Simulation summary

With r2SCAN, we obtain for SrZnGa2S5 (P1) a calculated min. direct gap of 1.36 eV.